Within r2SCAN ΔSCF on r2SCAN+rVV10 geometries, a surface Co atom (bonded to 9 Co, and to 2 C and Mo of the adsorbate; 0.2 Å above the adsorbate-free surface's top heavy atom) beside intact adsorbed Mo(CO)6 on bare Co(0001) (coverage 1.19 per nm²) (remark: its lab check passed, but had no case like this; at best metastable, as a reacted form is lower; about the mean of a spin-split line) is found to have a ΔE_B(Co 2p3/2) relative to the substrate line of -0.14 eV, an initial-state contribution to the Co 2p3/2 core-level shift relative to the substrate peak of -0.21 eV and a Co 2p3/2 XPS shift due to final-state effects, measured from the substrate's own peak of 0.07 eV.

A surface Co atom (bonded to 7 Si, and to I of the adsorbate; 0.4 Å below the adsorbate-free surface's top heavy atom) beside intact adsorbed HI on bare CoSi2(111), ending in a Si-Co-Si trilayer (coverage 0.91 per nm²) was studied in RPBE ΔSCF on r2SCAN+rVV10 geometries (remark: its lab check passed, but had no case like this; at best metastable, as a reacted form is lower), where its ΔE_B(Co 2p3/2) relative to the substrate line equals -0.31 eV.